Simulation summary

Q: What does GGA-PBEsol give for HfNbAlC in P-6m2 (remark: doubtful)?
A: The energy relative to the P-3m1 order is 3.352 meV/atom.

Q: What does DFT-LDA give for ordered AlSe0.5S0.5 in P6_3mc?
A: The energy relative to the P-3m1 order is 0.207 meV/atom.

Q: What does GGA-PBEsol give for MgZnO2 in P3m1?
A: The energy relative to the P-3m1 order is -1.685 meV/atom.

Q: What does GGA-PBEsol give for HfMo2N3 in P63/mmc (remark: doubtful: it includes the strain energy of another functional's geometry)?
A: The energy relative to the P-3m1 order is -4.072 meV/atom.

Q: What does MACE-MPA-0 (machine-learned potential) give for Ta3CN2 in P-6m2?
A: The energy relative to the P-3m1 order is -12.32 meV/atom.

Q: What does PET-OMat-S (machine-learned potential) give for CrTiN2 in R-3m?
A: The energy relative to the P-3m1 order is -2.447 meV/atom.

Task: estimate the GGA-PBE result for AlTaZrC in P-6m2 (remark: doubtful).
Answer: energy relative to the P-3m1 order -34.61 meV/atom

Q: What does PET-OMAD-S (machine-learned potential) give for ordered W0.5Mo0.5Te2 in P3m1 (remark: doubtful: it includes the strain energy of another functional's geometry)?
A: The energy relative to the P-3m1 order is -0.067 meV/atom.